Calculated properties

r²SCAN predicts that an O atom (bonded to 2 In and 2 Zn; 3.76 Å from the defect) at interstitial H (charge -1; as a hydroxyl; nearest metals Zn at 2.3 Å, Zn at 2.3 Å, Zn at 2.6 Å, In at 2.6 Å and In at 2.6 Å) in amorphous oxide of In and Zn in the atomic ratio 1:5 (remark: not checked against measurements; a learned potential made the glass; metals trap two of the electrons, and in HSE06 such forms are almost never as stable as charge +1; without the cell's charged background, about 0.2 eV higher per unit of positive charge; with the core hole its sign may differ) has an O 1s binding energy shift in the initial-state approximation, relative to the O mean in the pristine film of 0.29 eV and an initial-state chemical shift of the O 1s XPS binding energy from the same atom's defect-free value of 0.50 eV. PBEsol ΔSCF on HSE06 geometries gives a Si atom (bonded to 3 O at 1.59 to 1.63 Å and 1 N at 1.72 Å; 3.0 Å from the defect's centre; 0.9 Å into the amorphous Si4O5N2 from the interface) at an N vacancy (charge 0; spin moment 1 μB; 3.0 Å into the amorphous Si4O5N2 from the interface) in a stack of Si₄O₅N₂ film on the Si(001) substrate (remark: atoms' shifts narrowly missed their lab check; one small model of the interface; atoms move off their sites; the frozen core made Si's shifts 12% too large in test molecules; includes this model's interface dipole) a ΔE_init(Si 2p) relative to the mean binding energy inside the defect-free Si of 1.28 eV and a core-hole relaxation contribution to the Si 2p photoelectron binding-energy shift, with zero at the mean line inside the defect-free silicon of 1.57 eV. PBEsol ΔSCF on r2SCAN geometries gives a defect pair of a substitutional Li impurity at the Ga site and a N-site vacancy (Li_Ga–V_N) in hexagonal GaN (charge +1, atom: N with 3 Ga at 1.88 to 1.90 Å and 1 Li at 1.93 Å, 1.9 Å from the defect) (remark: such values missed their lab check) a N 1s core-level shift relative to the perfect crystal of -0.69 eV. optB86b-vdW on r2SCAN geometries predicts that an In interstitial (Inᵢ) in ZrB₂ (No. 191) (remark: not checked against measurements; may not be converged with the cell's size; it pushes an atom of B off its site) has a dissolution energy of In, referenced to bulk In of 11.31 eV. HSE06 on r2SCAN geometries predicts that an O atom (bonded to 1 Ga and 2 Zn; 2.67 Å from the defect) at an O vacancy with one H 2.7 Å away (charge -1; as H on metal; the missing O was bonded to 1 Ga and 2 Zn; the metals nearest to the vacant site are Ga at 1.4 Å, Zn at 1.8 Å, Ga at 2.9 Å, Zn at 3.4 Å and Ga at 3.7 Å) in amorphous InGaZnO4 of low density (5.53 g/cm³) (remark: such values missed their lab check; a learned potential made the glass; metals trap two of the electrons, and in HSE06 such forms are almost never as stable as charge +1) has a ¹⁷O C_Q of 4.04 MHz. r2SCAN on HSE06 geometries predicts that Sc on Zr's site next to Ta on Zr's site in monoclinic ZrO2 (P21/c) (charge -1, spin 1/2, about C1 symmetry, nucleus: Sc with 7 O at 2.07 to 2.36 Å, part of the defect, 3.27 Å from the atom with the most spin) (remark: not checked against measurements) has a ⁴⁵Sc quadrupolar coupling constant CQ of -9.80 MHz. r2SCAN+rVV10//rev-vdW-DF2 predicts that Mo(PF₃)₆ on β-Mo₂N(001) with both Mo and N atoms in the terminating layer (remark: the same calculation in rev-vdW-DF2 missed its lab check on binding energies) has a harmonic Gibbs free energy of adsorption at 10 Pa and 200 °C of 0.46 eV. PBEsol ΔSCF on r2SCAN+rVV10 geometries predicts that a surface Pt atom (bonded to 9 Pt, and to Cl and Mo of the adsorbate; 0.1 Å above the adsorbate-free surface's top heavy atom) beside intact adsorbed MoO2Cl2 on clean Pt(111) surface (coverage 0.94 per nm²) (remark: its lab check passed, but had no case like this; partly dissociated, with a bond stretched by over 18%) has a Pt 4f7/2 core-level binding energy (CLBE, Fermi-level reference, aligned to one measured peak) of 70.93 eV and a ΔEB(Pt 4f7/2) relative to the substrate line of -0.14 eV. r²SCAN predicts that a Zn atom (bonded to 4 O; 3.44 Å from the defect) at an O vacancy with one H 2.9 Å away (charge -1; as H on metal; the missing O was bonded to 4 Zn; the metals nearest to the vacant site are Zn at 1.5 Å, Zn at 1.6 Å, Zn at 1.8 Å, Zn at 2.3 Å and Zn at 3.2 Å) in amorphous oxide of In and Zn in the atomic ratio 1:2 (remark: such values missed their lab check; a learned potential made the glass; it may ionize in a larger cell; metals trap two of the electrons, and in HSE06 such forms are almost never as stable as charge +1) has a ⁶⁷Zn quadrupole coupling C_Q (eQV_zz/h) of -6.2 MHz and a quadrupolar asymmetry of 0.73. RPBE//r2SCAN+rVV10 predicts that the reaction Cu* + H(Me2amd)(g) → Cu vacancy holding 1 H + Cu(Me2amd)(g) (Me2amd = N,N'-dimethylacetamidinate) at a top Cu atom (originally bonded to 1 O) on clean Cu₂O(111) surface (1.24 nm² cell) (remark: r2SCAN+rVV10 missed its lab check on which materials etch; its electronic state is in doubt) has a net reaction energy per atom removed of 1.78 eV. r²SCAN gives N-on-O substitutional defect near the amorphous SiO₂/amorphous InGaZnO₄ heterointerface (0.8 Å into the amorphous InGaZnO4 from interface 1, at a site bonded to 1 Ga + 1 In + 1 Si) (remark: one site in one model; one charge is only metastable; the glass itself may hold the carrier; includes a wider rearrangement of the stack; not converged with the cell's size; the same calculation in HSE06 missed its lab check) a defect level (+3/+2) above EV of a-InGaZnO₄ of 1.60 eV. r²SCAN gives a defect pair of a substitutional O impurity at the C site and a H interstitial (O_C–Hᵢ) in 3C-SiC (3C polytype, charge +1, C2v symmetry, local vibrational mode: the 2nd highest of 3) a KE(defect H)/KE(mode) of 0.91, a KE(defect O)/KE(mode) of 0.07 and a displacement angle θ relative to ⟨100⟩ (defect H) of 1 deg. ωB97X-D3(BJ) gives the protonolysis reaction Hf(CH₃O)₃(OH)(g) + H₂O(g) → Hf(CH₃O)₂(OH)₂(g) + CH₃OH(g) a Δ‡S at 298 K and 1 bar (singlet PES, referenced to separated reactants) of -160.0 J/(mol K) and a zero-point energy correction to the activation enthalpy from separated reactants (singlet pathway) of 2.5 kJ/mol. CCSD(T)//ωB97X-D3(BJ) gives the vapor-phase oxidative addition (OA) step IrH(CO)₃ + HI → IrH₂I(CO)₃ (remark: the same calculation in ωB97M-V missed its lab check on activation energies; its basis overbinds saddles with such heavy atoms, so the barrier is probably too low) an enthalpy of the singlet transition state relative to the separated reactants at 298 K of -29.8 kJ/mol. harmonic transition-state theory on RPBE//rev-vdW-DF2 predicts that the reaction SiHCl3* → SiHCl2* + Cl* on Si-terminated CoSi2(111) precovered with 16.1 Si per nm² (1.12 nm² cell) (remark: the reactant is unbound in this method, so this means little) has a log10(k1/s⁻¹), forward step, T = 200 °C of 1.3, a log10(k1/s⁻¹), forward step, T = 300 °C of 3.3 and a log10(k1/s⁻¹), forward step, T = 400 °C of 4.6. PBEsol on r2SCAN geometries predicts that one impact of a neutral 25 eV Br atom on Si(100)-(2×1):Br with one Br per dimer Si atom (incident along the normal, on a line that passes 0.93 Å from Br 2.1 Å above the top and 0.70 Å from Si at the top, slab at 0 K, at the moment of the greatest force on the projectile) (remark: not checked against measurements; one trajectory, not a mean) has a potential energy change ΔE_pot from the resting slab and far-off projectile of 8.16 eV.